## Pd2Pt6In (C2/m, #12)
r2SCAN results
mean interband ε2 from 800 to 2500 nm: 48

## ZrTiInN (P-3m1, #164)
r2SCAN results
mean interband ε2 from 800 to 2500 nm: 32

## CaPd8Ga4 (I4/mmm)
r2SCAN results
mean interband ε2 from 800 to 2500 nm: 44

## La4RuPd3 (Pmm2)
r2SCAN results
mean interband ε2 from 800 to 2500 nm: 29

## Pd12PtIn3 (P4/mmm, #123)
r2SCAN results
mean interband ε2 from 800 to 2500 nm: 56

## HfZnSi (Pnma, #62)
r2SCAN results
mean interband ε2 from 800 to 2500 nm: 40

## Y2RhGa3 (P6_3/mmc, #194)
r2SCAN results
mean interband ε2 from 800 to 2500 nm: 31

## Dy2Mo3Si4 (P2_1/c, #14)
r2SCAN results
mean interband ε2 from 800 to 2500 nm: 34

## SrCaCuGe3 (Fmmm)
r2SCAN results
mean interband ε2 from 800 to 2500 nm: 14

## Eu3Cu2Zn2P4 (P-3m1, #164)
r2SCAN results
mean interband ε2 from 800 to 2500 nm: 7.1

## YbFe4Al8 (I4/mmm, #139)
r2SCAN results
mean interband ε2 from 800 to 2500 nm: 35

## Zr2NiAl5 (Pbam, #55)
r2SCAN results
mean interband ε2 from 800 to 2500 nm: 30

## Sc3Zr2Si3 (P6_3/mcm, #193)
r2SCAN results
mean interband ε2 from 800 to 2500 nm: 21

## Pd2HfGe (Cmcm)
r2SCAN results
mean interband ε2 from 800 to 2500 nm: 18

## HfVP (Pnma, #62)
r2SCAN results
mean interband ε2 from 800 to 2500 nm: 40

## La2Ni3ZnSi4 (P-4m2, #115)
r2SCAN results
mean interband ε2 from 800 to 2500 nm: 25

## Ag4AuZn2 (Pbam, #55)
r2SCAN results
mean interband ε2 from 800 to 2500 nm: 29

## Y2NiRu (Amm2, #38)
r2SCAN results
mean interband ε2 from 800 to 2500 nm: 43

## Ti4SiAsN2 (P-6m2, #187)
r2SCAN results
mean interband ε2 from 800 to 2500 nm: 39

## Co2MnGa (P4/mmm)
r2SCAN results
mean interband ε2 from 800 to 2500 nm: 28

## Nb5NiRu6 (Immm)
r2SCAN results
mean interband ε2 from 800 to 2500 nm: 43

## Lu2Ru3Si5 (P4/mnc, #128)
r2SCAN results
mean interband ε2 from 800 to 2500 nm: 21

## Ti3AuC (P2_1/m, #11)
r2SCAN results
mean interband ε2 from 800 to 2500 nm: 35

## CaLaRh2In4 (Amm2, #38)
r2SCAN results
mean interband ε2 from 800 to 2500 nm: 31